Simulation summary

Compound	Space group	System	Method	Phonon-limited resistivity at 300 K [μΩ cm]
ZrTiNSe	R3m	-	r2SCAN	38.7
Zr2BTe	R-3m	-	PBEsol	29.0
LaRhAl4Si2	P4/mmm	-	PBEsol	34.1
Ta4WMoAg2	Amm2	at the lattice parameters of Ta4WMoRu2	r2SCAN	43.3
CaScZn4	F-43m	on the lattice of CaYZn4	PBEsol	23.6
MgCoB	P4/nmm	-	PBEsol	12.9
ordered W0.5Mo0.5N	P3m1	-	PBEsol	55.7
Ti3TaAl4	C2/m	-	PBEsol	23.2
ZrMoN	P4/nmm	uniaxial strain ε = +0.5% along [110]	PBEsol	17.8
IrPt3	Pmmm	-	PBEsol	13.2
BaCuAl2	R-3m	-	PBEsol	31.3
TiNbMoSi	P4mm	-	PBEsol	32.6